Simulation summary

As vacancy near the interface of Al2O3 on cation-terminated In0.5Ga0.5As(001), site 2.0 Å inside In0.5Ga0.5As from interface 1, where the upper (001) face of In0.5Ga0.5As, terminated by cations, meets Al2O3, with 2 Ga and 2 In nearest neighbours
functional: HISS
remark: one site in one model; one charge is only metastable; includes a wider rearrangement of the stack; not converged with the cell's size; the same calculation in HSE06 missed its lab check
transition level above valence band of In0.5Ga0.5As (-1/-3): 1.89 eV
transition level above valence band of In0.5Ga0.5As (-2/-3): 1.53 eV